compound  theory  Mo-N bond length in the transition state (breaking bond) [Å]  magnitude of the imaginary vibrational wavenumber at the saddle point, slab kept rigid [cm^-1]  Bader charge on the adsorbate in the transition state (net) [e]  ZPE correction to E$_a$,fwd [eV]
formation of Mo(N(CH$_3$)$_2$)* and N(CH$_3$)$_2$* from Mo(N(CH$_3$)$_2$)2* on the Mo(111) slab  rev-vdW-DF2  3.69  46  -0.76  -0.04
reaction Mo(CH3NCH2)(N(CH3)2)* → Mo(N(CH3)2)* + CH3NCH2* on Si-terminated tetragonal MoSi2(112)  rev-vdW-DF2  2.71  105  -0.21  -0.06
reaction Mo((CH3)3CN)2(HN(CH3)2)(NH)* → Mo((CH3)3CN)2(NH)* + HN(CH3)2* on Mo/N-terminated β-Mo2N(001)  rev-vdW-DF2  2.85  61  -1.29  -0.04